Calculated properties

Within PBEsol, Ga₃InO₆ (space group Cm) is found to have a mean bond length between the In site and its 6 nearest neighbours of 2.153 Å.